Crystal, Space group, System, Theory, Remark, Result
MgTl2SiTeSe3, Cm, -, AK13, -, direction-averaged hole mass mh (harmonic mean) 0.589 mₑ; median optical excitation energy 5.278 eV
Mg2HgSe2Te, Cmc21, -, LAK, -, direction-averaged hole mass mh (harmonic mean) 0.511 mₑ
CaBeSe2, I-42d, -, BEEF-vdW, -, direction-averaged hole mass mh (harmonic mean) 0.496 mₑ
Ga8P7Sb, I-42m, -, TPSS, -, direction-averaged hole mass mh (harmonic mean) 0.206 mₑ
SrMgO4, C2, -, r2SCAN, -, direction-averaged hole mass mh (harmonic mean) 1.831 mₑ; arithmetic mean of the Voigt and Reuss shear moduli 39.90 GPa; VRH Young's modulus 106.2 GPa; ν (Hill average) 0.331; polycrystalline longitudinal elastic wave velocity vl 6.306 km/s
Ti3Pt2NiSi3, Imm2, -, SCAN, doubtful, direction-averaged hole mass mh (harmonic mean) 1.563 mₑ
TlNa2Bi, Pmmn, -, PBEsol, doubtful: the gap is so narrow that the bands may be inverted, direction-averaged hole mass mh (harmonic mean) 0.280 mₑ
Ac4SiGeI4, P2/m, ε_biax = +2.4% in the (001) plane, rev-vdW-DF2, doubtful, direction-averaged hole mass mh (harmonic mean) 0.506 mₑ
Mg2GeO4 (magnesium orthogermanate), Fd-3m, -, LDA, -, direction-averaged hole mass mh (harmonic mean) 0.903 mₑ
α-bismuth oxide, -, uniaxial strain ε = +2% along [100], PBEsol, -, direction-averaged hole mass mh (harmonic mean) 1.226 mₑ; strain energy 1.150 meV/atom; axial stress under uniaxial loading (tensile positive) 1.194 GPa
Ta2O5, C2/m, "+2.4% uniaxial strain along [001], other dimensions held", PBEsol, -, direction-averaged hole mass mh (harmonic mean) 1.271 mₑ; strain energy 0.702 meV/atom; axial stress under uniaxial loading (tensile positive) 0.834 GPa
C16H11ITe, P1, -, r²SCAN+D4, doubtful, direction-averaged hole mass mh (harmonic mean) 3.269 mₑ
CF4 (carbon tetrafluoride), Cmc21, P = 1 GPa, r²SCAN+rVV10, doubtful, direction-averaged hole mass mh (harmonic mean) 7.973 mₑ
2H-barium nickelate, -, -, TPSS, -, direction-averaged hole mass mh (harmonic mean) 2.136 mₑ
C4S6, P21/c, -, r²SCAN+D4, doubtful, direction-averaged hole mass mh (harmonic mean) 2.306 mₑ
Mg2CdSn3O6, Cm, -, r2SCAN, -, direction-averaged hole mass mh (harmonic mean) 0.830 mₑ
Zn2SeO, P-4m2, -, LAK, doubtful, direction-averaged hole mass mh (harmonic mean) 0.723 mₑ
moganite (silica), -, -, MGGAC, -, direction-averaged hole mass mh (harmonic mean) 3.114 mₑ
WOBr4, I4, -1.5% biaxial strain in the (001) plane, GLLB-SC, -, direction-averaged hole mass mh (harmonic mean) 0.801 mₑ
Pb4CdSe2Te3, R3m, -, PBEsol, doubtful: the gap is so narrow that the bands may be inverted, direction-averaged hole mass mh (harmonic mean) 0.505 mₑ
LiHfIrSn, F-43m, -, mTASK, -, direction-averaged hole mass mh (harmonic mean) 0.582 mₑ
C6H18AlCl3N2, Pnma, +2% uniaxial strain along [100], HSE06+D3, doubtful, direction-averaged hole mass mh (harmonic mean) 3.022 mₑ
CrHfF6, I4/mmm, -, r2SCAN, doubtful, direction-averaged hole mass mh (harmonic mean) 2.287 mₑ
Hg2Mg5S4Se3, R3m, -, mBJ, -, direction-averaged hole mass mh (harmonic mean) 0.467 mₑ